- amorphous-phase GeO₂, one H2O molecule, at one cell's bottleneck, in a ring of 9 Ge and 9 O atoms, centred 2.26 Å from the nearest atom of the undisturbed glass, closest contact H to O 1.86 Å, at the transition state: r²SCAN+rVV10 (remark: a learned potential made the glass; a lower path may be missing) harmonic wavenumber of the guest with the glass held still (7th highest mode) 260 cm-1, harmonic wavenumber of the guest with the glass held still (8th highest mode) 220 cm-1